ML ZrS₂/Ag (111) by r²SCAN+rVV10 => work per unit area to rigidly separate the interface 0.850 J/m^2, monolayer–substrate separation 2.50 Å, contact work function 4.45 eV, change in vacuum level upon adsorption of the 2D material 0.758 eV
AlP (111)B/hexagonal ZnS (0001)A [4H polytype] interface, lattice match 2 by r²SCAN+rVV10 => interface separation energy 2.77 J/m^2, shortest nearest-neighbour distance across the interface 2.34 Å, interface dipole potential 0.313 eV
amorphous Mg2Nb2O7 on GaN by r2SCAN (remark: a learned potential made the glass) => density ρ of the insulating film 3.90 g/cm³, gate dielectric optical permittivity ε_opt 3.60
tetragonal BaTiO₃ (110)/AuBr (001) interface by r²SCAN+rVV10 => interface separation energy 0.267 J/m^2, shortest nearest-neighbour distance across the interface 3.09 Å, interface dipole potential 0.186 eV
KCuO₂ (110)/CuInS₂ (101) interface by r²SCAN+rVV10 with HSE06 band edges => band offset VBM(KCuO₂) − VBM(CuInS₂) -1.64 eV, band offset CBM(KCuO₂) − CBM(CuInS₂) 0.113 eV
ReTi on amorphous ZrO2 by r²SCAN with HSE06 band edges (remark: a learned potential made the glass; doubtful) => p-type barrier height 4.07 eV
ScPt₃ (111)/Mg₂Sn (111) interface by r²SCAN+rVV10 (remark: this method failed a lab check: work of separation) => interface separation energy 2.09 J/m^2
BaTe₃ (101)/LaCuOS (101) interface by r²SCAN+rVV10 => interface separation energy 0.846 J/m^2, shortest nearest-neighbour distance across the interface 2.53 Å, interface dipole potential 1.28 eV
Fm-3m NaH(100) on F-43m GaAs(110) by r²SCAN+rVV10 => interface separation energy 0.546 J/m^2, shortest nearest-neighbour distance across the interface 1.61 Å, interface dipole potential -2.16 eV
Pb (110)/CaCl₂ (010) interface by r²SCAN+rVV10 (remark: this method failed a lab check: work of separation) => interface separation energy 0.198 J/m^2
Hg₀.₂₅Mg₀.₇₅S₀.₈₇₅Te₀.₁₂₅/AlSb₀.₆₂₅P₀.₃₇₅ heterojunction, coherently strained to (110)-oriented InP by HSE06+SOC (remark: this method failed a lab check: barrier for electrons) => band offset CBM(AlP₀.₃₇₅Sb₀.₆₂₅) − CBM(Hg₀.₂₅Mg₀.₇₅S₀.₈₇₅Te₀.₁₂₅) 0.483 eV
P-4m2 InGaAs2(001) [zincblende (100)] on I4/mmm Ba2SnO4(001) by r²SCAN+rVV10 with HSE06 band edges => band offset VBM(InGaAs₂) − VBM(Ba₂SnO₄) 2.94 eV, band offset CBM(InGaAs₂) − CBM(Ba₂SnO₄) -0.927 eV